formula	symmetry	system	functional	net moment [μB per atom]
CoIr3Ru(100) slab	C2/m	9.7 Å slab	DFT (r2SCAN)	0.4
GaMnRuTa(110) slab	F-43m	4.3 Å slab	PBEsol+SOC	0.6